crystal, space group, system, theory, remark, result
HfAl3, "I4/mmm, #139", "self-supporting film (orientation (001), thickness 1.99 nm), D0₂₂ phase, N = 9 layers, double-sided Al termination", RPBE on rescaled r²SCAN geometries, not checked against measurements, "excess energy over the bulk crystal (0 K, surplus atoms referred to Al metal) 0.127 eV/atom; excess energy per nominal surface area (0 K, surplus atoms referred to Al metal) 1.16 J/m²"
Al3Cu2, "P-3m1, #164", "free-standing wire, 0.74 nm across and running along [2-1-10],, 12 atoms per unit cell, composition Al7Cu5", PBEsol on rescaled r²SCAN geometries, not checked against measurements; partly reconstructed from the ideal cut, "excess energy over the bulk crystal (0 K, surplus atoms referred to Cu metal) 0.762 eV/atom; excess energy per nominal surface area (0 K, surplus atoms referred to Cu metal) 1.55 J/m²"
Ru2Si, "Pnma, #62", "self-supporting film (orientation (010), thickness 0.2 nm), thickness of 1 atomic plane", RPBE on rescaled r²SCAN geometries, not checked against measurements, excess energy over the bulk crystal (0 K) 1.761 eV/atom; excess energy per nominal surface area (0 K) 2.13 J/m²
Al3Pd2, "P-3m1, #164", "self-supporting film (orientation (0001), thickness 3.1 nm), atomic layers: 30, termination: Al on Pd (both surfaces), as-cut outer layer spacing: 1.02 Å", r2SCAN, not checked against measurements, excess energy over the bulk crystal (0 K) 0.102 eV/atom; excess energy per nominal surface area (0 K) 1.59 J/m²
tantalum(III) nitride (TaN), "Fm-3m, #225", "free-standing wire, 0.65 nm across and running along [111],, 24 atoms per unit cell, composition Ta12N12", RPBE on rescaled r²SCAN geometries, not checked against measurements; partly reconstructed from the ideal cut, excess energy over the bulk crystal (0 K) 0.670 eV/atom; excess energy per nominal surface area (0 K) 1.62 J/m²
gold dialuminide (AuAl2), "Fm-3m, #225", "free-standing wire, 1.16 nm across and running along [110],, 25 atoms per unit cell, composition Al16Au9", PBEsol on rescaled r²SCAN geometries, not checked against measurements, "excess energy over the bulk crystal (0 K, surplus atoms referred to Au metal) 0.490 eV/atom; excess energy per nominal surface area (0 K, surplus atoms referred to Au metal) 1.27 J/m²"
ScAl2, "Fd-3m, #227", "self-supporting film (orientation (100), thickness 1.83 nm), 19 atomic layers, symmetric Al termination", r2SCAN, not checked against measurements, "excess energy over the bulk crystal (0 K, surplus atoms referred to Al metal) 0.172 eV/atom; excess energy per nominal surface area (0 K, surplus atoms referred to Al metal) 1.40 J/m²"
osmium monosilicide (OsSi), "Pm-3m, #221", "free-standing wire, 0.44 nm across and running along [111],, 6 atoms per unit cell, composition Os3Si3", RPBE on rescaled r²SCAN geometries, not checked against measurements, excess energy over the bulk crystal (0 K) 1.644 eV/atom; excess energy per nominal surface area (0 K) 2.22 J/m²
IrAl3, "P63/mmc, #194", "free-standing wire, 0.98 nm across and running along [0001],, 38 atoms per unit cell, composition Al28Ir10", r2SCAN, "not checked against measurements; partly reconstructed from the ideal cut; magnetic here, unlike the bulk, perhaps spuriously", "excess energy over the bulk crystal (0 K, surplus atoms referred to Ir metal) 0.623 eV/atom; excess energy per nominal surface area (0 K, surplus atoms referred to Ir metal) 1.60 J/m²"
WSi2, I4/mmm, "free-standing 2.04 nm diameter [100] nanowire, 78 atoms per repeat, as W26Si52", RPBE on rescaled r²SCAN geometries, not checked against measurements, excess energy over the bulk crystal (0 K) 0.409 eV/atom; excess energy per nominal surface area (0 K) 2.44 J/m²
titanium(III) nitride (TiN), "Fm-3m, #225", "free-standing wire, 1.26 nm across and running along [111],, 96 atoms per unit cell, composition Ti48N48", PBEsol on rescaled r²SCAN geometries, not checked against measurements, excess energy over the bulk crystal (0 K) 0.577 eV/atom; excess energy per nominal surface area (0 K) 3.10 J/m²